{"compound": "hexagonal PdAg3", "space_group": "P6_3/mmc, no. 194", "method": "SCAN", "density of states within about 0.2 eV of the Fermi level [states/eV per atom]": 0.279}
{"compound": "VMo2S4Te2", "space_group": "P3m1", "system": "on the lattice of WMo2S4Te2", "method": "DFT-LDA", "density of states within about 0.2 eV of the Fermi level [states/eV per atom]": 0.389, "spin polarisation near the Fermi level [%]": -27.93, "largest spin moment on one atom [μB]": 0.498}
{"compound": "trigonal Cr4Co2CAs", "space_group": "P-3m1, no. 164", "system": "lattice fixed to that of Cr4Zn2CAs", "method": "AM05", "density of states within about 0.2 eV of the Fermi level [states/eV per atom]": 1.199, "largest spin moment on one atom [μB]": 0.000}
{"compound": "L12 VPd3", "system": "(001) biaxial strain, ε = +1%", "method": "PBEsol+SOC", "density of states within about 0.2 eV of the Fermi level [states/eV per atom]": 1.216, "largest spin moment on one atom [μB]": 1.352, "largest orbital moment on one atom, in size [μB]": 0.024}
{"compound": "trigonal Zr2TiSe3Te3", "space_group": "P3m1, no. 156", "system": "1.5 GPa", "method": "HSE06+D3(BJ)", "density of states within about 0.2 eV of the Fermi level [states/eV per atom]": 0.161}
{"compound": "monoclinic molybdenum(IV) oxybromide (MoOBr2)", "space_group": "C2/m, no. 12", "system": "(100) biaxial strain, ε = +3.6%", "method": "rev-vdW-DF2", "density of states within about 0.2 eV of the Fermi level [states/eV per atom]": 0.442, "energy relative to the unstrained cell [meV/atom]": 40.94, "mean in-plane stress, positive in tension [GPa]": 7.952}
{"compound": "PdCu8", "space_group": "I4/mmm", "system": "+2.4% uniaxial strain along [001], other dimensions held", "method": "DFT-LDA", "remark": "doubtful: the k-mesh, or the interpolation on it, may be too coarse", "density of states within about 0.2 eV of the Fermi level [states/eV per atom]": 0.283}
{"compound": "Pd4AuCuSn4", "space_group": "Pm", "system": "+2.4% uniaxial strain along [010]", "method": "r²SCAN+SOC", "density of states within about 0.2 eV of the Fermi level [states/eV per atom]": 0.328}
{"compound": "tetragonal Cu3AsTe4", "space_group": "I-42m, no. 121", "method": "HSE12s", "density of states within about 0.2 eV of the Fermi level [states/eV per atom]": 0.126}
{"compound": "orthorhombic MoCr2C", "space_group": "Cmcm, no. 63", "system": "uniaxial strain ∥ [100]: +1.5%", "method": "r²SCAN", "density of states within about 0.2 eV of the Fermi level [states/eV per atom]": 0.707, "energy relative to the unstrained cell [meV/atom]": 2.636, "uniaxial stress, positive in tension [GPa]": 5.415}
{"compound": "tetragonal Sc5CoGa4", "space_group": "P4/mmm, no. 123", "system": "(001) biaxial strain, ε = -3%", "method": "SCAN", "density of states within about 0.2 eV of the Fermi level [states/eV per atom]": 0.394, "spin polarisation near the Fermi level [%]": 10.12, "largest spin moment on one atom [μB]": 1.383}
{"compound": "cubic Ni2SiGe", "space_group": "Fm-3m, no. 225", "system": "12 GPa", "method": "SCAN", "density of states within about 0.2 eV of the Fermi level [states/eV per atom]": 0.300, "mean Fermi velocity [10⁵ m/s]": 6.891}
{"compound": "tetragonal Rb2Al2PbSn", "space_group": "P4mm, no. 99", "system": "+4.5% [110]/[001] shear strain", "method": "GGA-PBEsol", "remark": "doubtful", "density of states within about 0.2 eV of the Fermi level [states/eV per atom]": 0.173}
{"compound": "monoclinic Hf3Zr2N5", "space_group": "C2/m, no. 12", "method": "r²SCAN", "density of states within about 0.2 eV of the Fermi level [states/eV per atom]": 0.308}
{"compound": "rhombohedral SnSi2C2", "space_group": "R3m, no. 160", "method": "rev-vdW-DF2", "density of states within about 0.2 eV of the Fermi level [states/eV per atom]": 0.146}
{"compound": "Ni3AuInBi", "space_group": "P-6m2", "method": "GGA-PBEsol", "density of states within about 0.2 eV of the Fermi level [states/eV per atom]": 0.547}
{"compound": "tetragonal Ta5Mn4Ni", "space_group": "P4/mmm, no. 123", "system": "(001) biaxial strain, ε = +2%", "method": "GAM", "density of states within about 0.2 eV of the Fermi level [states/eV per atom]": 0.644, "energy relative to the unstrained cell [meV/atom]": 13.58, "mean in-plane stress, positive in tension [GPa]": 7.698}
{"compound": "CrB-type vanadium monoboride", "method": "r²SCAN", "density of states within about 0.2 eV of the Fermi level [states/eV per atom]": 0.288, "mean Fermi velocity [10⁵ m/s]": 4.147}
{"compound": "tetragonal CuPb5", "space_group": "P4/mmm, no. 123", "method": "r²SCAN", "density of states within about 0.2 eV of the Fermi level [states/eV per atom]": 0.416}
{"compound": "trigonal Cs3Rb3Bi2", "space_group": "P3m1, no. 156", "system": "(0001) biaxial strain, ε = -0.8%", "method": "vdW-DF2", "density of states within about 0.2 eV of the Fermi level [states/eV per atom]": 0.670}
{"compound": "tetragonal FeCo5Li2", "space_group": "I4/mmm, no. 139", "system": "uniaxial strain ∥ [100]: -2.4%", "method": "r²SCAN", "density of states within about 0.2 eV of the Fermi level [states/eV per atom]": 0.819, "spin polarisation near the Fermi level [%]": -71.63, "largest spin moment on one atom [μB]": 2.736}
{"compound": "trigonal Y2Ni4In3", "space_group": "P-3m1, no. 164", "method": "AM05", "density of states within about 0.2 eV of the Fermi level [states/eV per atom]": 0.644}
{"compound": "monoclinic Ta2Mo4C3", "space_group": "C2/m, no. 12", "method": "r²SCAN", "density of states within about 0.2 eV of the Fermi level [states/eV per atom]": 0.425}
{"compound": "ZnMnGe", "space_group": "P4/nmm", "method": "GGA-PBEsol", "remark": "not the ground state", "density of states within about 0.2 eV of the Fermi level [states/eV per atom]": 0.576, "spin polarisation near the Fermi level [%]": -15.41, "shear modulus (Hill average) [GPa]": 53.16, "Young's modulus (Hill average) [GPa]": 139.1, "elastic constant C11 [GPa]": 178.4, "elastic constant C12 [GPa]": 92.78}